{"formula": "gas-phase dissociation SnEt3 → SnEt2 + C2H5", "xc": "r²SCAN-D4//ωB97X-D3(BJ)", "remark": "not checked against measurements", "bond dissociation energy (BDE) at 0 K [eV]": 1.45}
{"formula": "adsorbed O2 on rutile TiO2(110) after chlorination to 2.6 terminal plus 2.6 bridging Cl per nm²", "case": "molecular adsorption, coverage 0.87 nm⁻²", "xc": "r²SCAN+rVV10", "slab deformation energy [eV]": 0.01, "adsorbate distortion energy [eV]": 0.00, "adsorbate-surface interaction energy E_int at the adsorbed geometry [eV]": -0.25, "Ec^nl contribution to E_ads [eV]": -0.15, "ΔE_ZPE on adsorption [eV]": 0.02, "highest harmonic vibrational frequency of the adsorbate [cm^-1]": 1620}
{"formula": "InGaZnO4 (amorphous, low density, 4.75 g/cm³)", "case": "Zn atom (neighbours O at 1.85, 1.85 and 2.09 Å; H at 1.68 Å; nearest metal Ga at 3.10 Å; 1.68 Å from the defect) at interstitial H (charge 0; as H on metal; nearest metals Zn at 1.7 Å, Ga at 2.0 Å, Zn at 3.3 Å, Zn at 3.7 Å and In at 3.7 Å)", "xc": "r2SCAN", "remark": "a learned potential made the glass; the structure isn't a minimum in HSE06; this form is never the stable one in HSE06", "integrated s spin density within the atom's PAW sphere [electrons]": -0.016, "p-electron spin moment of the atom within its PAW sphere [electrons]": 0.007, "on-site d spin population (PAW sphere) [electrons]": 0.101}
{"formula": "W", "sg": "Im-3m", "case": "Mn on W's site at the top of the slip by 1/2[11-1] on (112)", "xc": "r2SCAN", "magnetic moment of Mn at the site nearest the fault plane [Bohr magnetons]": 3.20, "magnetic moment of the manganese atom at a site remote from the fault plane [Bohr magnetons]": 3.11}
{"formula": "gas-phase unimolecular decomposition of the HfF3(NH3) cation to the HfF3 cation and neutral NH3", "xc": "ωB97M-V//ωB97X-D3(BJ)", "remark": "not checked against measurements", "reaction energy for dissociation at 0 K [eV]": 3.10}
{"formula": "TiN(001)/a-HfO2/TiN(001) (+5.2 O/nm²)", "case": "model's 51 O atoms bonded to three Hf in the amorphous HfO2 in a stack", "xc": "PBEsol on r²SCAN geometries", "remark": "atoms' shifts narrowly missed their lab check; one small model of the interface; the stack has a lower, rebuilt form; the shift's zero is unsure by a few tenths of an eV", "avg. initial-state O 1s BE shift vs. the mean BE in a-HfO2, 3–5.5 Å from the metal [eV]": -0.12, "lowest O 1s binding energy shift without final-state screening, with zero at the mean line in amorphous HfO2 at a distance of 3 to 5.5 Å from the metal [eV]": -0.88, "maximum initial-state ΔEB(O 1s) relative to the mean EB at 3–5.5 Å from the metal in amorphous HfO2 [eV]": 0.43}
{"formula": "alpha-quartz SiO2", "sg": "P3_221", "case": "B dopant on a Si site paired with a Mg dopant on a Si site, charge -1, C1 symmetry, local vibrational mode: the 2nd highest of 4", "xc": "r2SCAN", "remark": "its lab check passed, but had no case like this", "harmonic frequency [cm^-1]": 1360, "harmonic local-mode frequency with boron-10 substituted for the defect's boron-11 atom [cm^-1]": 1397}
{"formula": "bare (100)-oriented copper surface", "case": "ordered monolayer of the thiol C8H18S (R-SH → RS* + ½ H2, R = octyl), molecules packed at 3.94 per nm², 1 to a cell", "xc": "rev-vdW-DF2", "remark": "this kind of calculation missed its lab check; without the metal adatoms that real thiolates bind", "height of the monolayer's topmost atom above that of the uncoated surface, excluding hydrogen atoms [Å]": 8.8}
{"formula": "TiO2 in its rutile form", "case": "(100) film strained 50% of the way to the lattice of MoO2, space group Pnnm, the ideal rutile cell's axes", "xc": "r²SCAN+rVV10", "remark": "this method missed its lab check; r2SCAN+rVV10 missed a lab check of how strain shifts anatase's soft mode; undoped rutile TiO2 comes out much too soft", "frequency of the a-polarised soft phonon [cm^-1]": 130, "frequency of the soft mode polarized along b [cm^-1]": 108, "soft-mode wavenumber along c [cm^-1]": 149, "soft-mode fraction of the ionic dielectric constant along a": 0.98, "b-axis soft-mode contribution normalized to the b-axis ionic dielectric constant": 0.99, "fractional soft-mode contribution to ε_ion along c": 1}
{"formula": "amorphous In-Ga-Zn oxide (In:Ga:Zn = 1:3:2)", "case": "O atom (neighbours Ga at 1.86 Å (which has 5 O), Ga at 1.89 Å (4 O), Zn at 2.02 Å (4 O); 2.46 Å from the defect) at interstitial H (charge 0; as H on metal; nearest metals Zn at 1.8 Å, Ga at 2.4 Å, Ga at 2.6 Å, Ga at 3.1 Å and Ga at 3.3 Å)", "xc": "HSE06 on r²SCAN geometries", "remark": "a learned potential made the glass; this form is never the stable one in HSE06", "integrated s spin density within the atom's PAW sphere [electrons]": 0.004, "p-electron spin moment of the atom within its PAW sphere [electrons]": 0.046}
{"formula": "an isolated pair of neutral As and Sn atoms", "case": "lowest electronic state found, head-on collision, by centre-of-mass energy", "xc": "scalar-relativistic MP2", "remark": "not checked against measurements", "distance of closest approach at 1 eV [Å]": 1.866, "distance of closest approach at 3 eV [Å]": 1.784, "distance of closest approach at 10 eV [Å]": 1.617, "distance of closest approach at 30 eV [Å]": 1.398, "distance of closest approach at 100 eV [Å]": 1.129, "distance of closest approach at 300 eV [Å]": 0.899}
{"formula": "wurtzite AlN alloyed with Sc at 41.7% of the cation sites", "case": "(0001) film, equibiaxial strain -2%, one SQS realization, cell contents Al28Sc20N48", "xc": "r²SCAN+rVV10", "theoretical density [g cm⁻³]": 3.453, "effective polar optical phonon frequency in the plane normal to c [cm^-1]": 616, "effective polar phonon frequency for E ∥ c [cm^-1]": 515}
{"formula": "hydroxylated wurtzite ZnO(0001), with 5.6 bridging OH per nm²", "case": "reaction OH* + aniline → NHPh* + H2O, 1.08 nm² cell", "xc": "r²SCAN+rVV10", "remark": "the polar slab has an unscreened field", "final-state (FS) bond length of the new Zn–N bond [Å]": 2.00}
{"formula": "gaseous WH2F3⁻", "case": "anion of: trifluorodihydridotungsten", "xc": "ωB97M-V//ωB97X-D3(BJ)", "remark": "a ground state's spin is unsure; spin-contaminated", "lowest-energy spin multiplicity": 1}
{"formula": "reorganized form of the bare monoclinic HfO2 (001) facet after removal of 5.7 O/nm² and addition of 2 Cl in place of each", "case": "periodic surface cell, 1.05 nm² in area", "xc": "r²SCAN+rVV10", "remark": "a rebuilt layer, which a real surface needn't reach", "mean QTAIM (Bader) atomic charge of added Cl bonded to 2 Hf [e]": -0.68, "r(Cl-Hf), average bond length for added Cl atoms bonded to 2 Hf [Å]": 2.584}
{"formula": "monoclinic HfO2(010) between Mo(110) electrodes", "case": "Mo atom (bonded to 2 O at 2.18 to 2.24 Å and 8 Mo at 2.64 to 3.22 Å; in the electrode's outer plane) in a stack", "xc": "r²SCAN ΔSCF", "remark": "atoms' shifts narrowly missed their lab check; one small model of the interface", "XPS binding energy of Mo 3d5/2 with respect to the Fermi level, calibrated to a single experimental line [eV]": 228.26, "ΔBE (Mo 3d, vs. electrode-interior mean) [eV]": 0.13}